r²SCAN+rVV10 run on Ru(10-10) (P63/mmc)/SrTiO3(100) (Pm-3m) interface (remark: this method failed a lab check: work of separation) finished: work of separation = 2.33 J/m²
r²SCAN+rVV10 run on RbCl(110) (Fm-3m)/IrP3(110) (Im-3) interface finished: work of separation = 0.744 J/m², shortest distance across = 2.39 Å, interface dipole = -1.79 eV
r²SCAN+rVV10 run on SrSnO3(001) (Pnma)/ZnSe(110) (F-43m) interface finished: work of separation = 1.17 J/m², shortest distance across = 1.99 Å, interface dipole = -1.17 eV
r²SCAN+rVV10 run on Y4C5(010) (Pbam)/BN(0001) (P63/mmc) interface (remark: this method failed a lab check: work of separation) finished: work of separation = 0.521 J/m²
r²SCAN+rVV10 run on NaCl(100) (Fm-3m)/InGa3N4(010) (Cm) [wurtzite (11-20)] interface finished: work of separation = 0.992 J/m², shortest distance across = 2.30 Å, interface dipole = -1.53 eV
r²SCAN+rVV10 run on Fm-3m Pt(100) on Fm-3m VN(100) finished: work of separation = 2.73 J/m², shortest distance across = 2.04 Å, contact potential = 1.97 eV
r²SCAN+rVV10 run on CuRhO2(10-14) (R-3m)/LuVO4(100) (I41/amd) interface finished: work of separation = 0.805 J/m², shortest distance across = 1.98 Å, interface dipole = 0.171 eV
r²SCAN+rVV10 run on P-3m1 Sc2C(0001) on P63/mmc Ti3AlC2(0001) finished: work of separation = 2.92 J/m², shortest distance across = 3.01 Å, contact potential = -0.871 eV